DFT results

Y$_3$Au$_4$ [R$\bar{3}$]
functional: DFT-r2SCAN
product of resistivity and electron mean free path along the least favourable axis: 34.8 ×10⁻¹⁶ Ω m²

La$_3$Pt$_8$In [R3m]
functional: DFT-r2SCAN
product of resistivity and electron mean free path along the least favourable axis: 23.6 ×10⁻¹⁶ Ω m²

Pd$_6$PtAu$_3$ [Pbam]
functional: DFT-r2SCAN
product of resistivity and electron mean free path along the least favourable axis: 16.7 ×10⁻¹⁶ Ω m²
degree of spin polarization of the current: 19 %

Ni8In2Sb [C2/m]
functional: DFT-r2SCAN
product of resistivity and electron mean free path along the least favourable axis: 10.8 ×10⁻¹⁶ Ω m²